Calculated properties

When Ag$_{2}$CdSiTe$_{3}$Se (space group P1) is calculated with hybrid DFT (HSE06), the theoretical lowest direct bandgap is 1.54 eV.
Measurements on In2Ge2O7 (C2/m) find a band gap of 4.43 eV. When thortveitite-type In$_{2}$Ge$_{2}$O$_{7}$ (space group C2/m) is calculated with hybrid DFT (HSE06), the theoretical lowest direct bandgap is 3.89 eV, the mass density is 5.67 g/cm3 and the energy relative to competing phases is -27 meV atom⁻¹.
We ran hybrid DFT (HSE06) on CdAsP (space group I212121) and found that its theoretical lowest direct bandgap is 1.79 eV.
We ran hybrid DFT (HSE06) on ilmenite-type MgSnO$_{3}$ and found that its theoretical lowest direct bandgap is 4.82 eV, its mass density is 5.64 g/cm3 and its energy relative to competing phases is 15 meV atom⁻¹.
When As1 Br3 Hg3 (space group Pnma, no. 62) is calculated with hybrid DFT (HSE06), the theoretical lowest direct bandgap is 1.69 eV.
We ran hybrid DFT (HSE06) on KSc$_{2}$F$_{7}$ (space group Cmmm) and found that its theoretical lowest direct bandgap is 8.38 eV.
We ran hybrid DFT (HSE06) on CuAu-ordered Ga$_{0.5}$Al$_{0.5}$As and found that its theoretical lowest direct bandgap is 1.91 eV and its theoretical band-gap energy (incl. SOC) is 1.73 eV.
When Mg$_{6}$SiO$_{8}$ (space group Fm$\bar{3}$m) is calculated with DFT (r2SCAN), the theoretical lowest direct bandgap is 5.88 eV.